At the HSE06+D3(BJ) level, an O vacancy with added H near the interface of amorphous Al2O3 on monolayer WSe2 (1.7 Å into the amorphous Al2O3 from interface 1) (remark: one site in one model; not checked against measurements) shows a binding energy (positive if bound) relative to interstitial H 4.8 Å into the amorphous Al2O3 (Fermi level at mid-gap of monolayer WSe2) of 0.59 eV and a binding energy (positive if bound) relative to interstitial H 4.8 Å into the amorphous Al2O3 (Fermi level at the CBM of monolayer WSe2) of 0.20 eV.